Compound & Symmetry & Case & Method & Result & measured \\
\hline
Nb & - & - & RPBE & mean density of states in a window of roughly ±0.2 eV centred on E$_{F}$ 1.479 states/eV per atom; average Fermi velocity 5.730 10⁵ m/s & - \\
Mg$_{3}$P$_{2}$(11-20) surface & P-3m1 & d$_{slab}$ = 10.3 Å & HSEsol & calculated VBM–CBM gap 1.47 eV & bulk Mg3P2 (Ia-3): band gap = 1.6 eV (approximate value) \\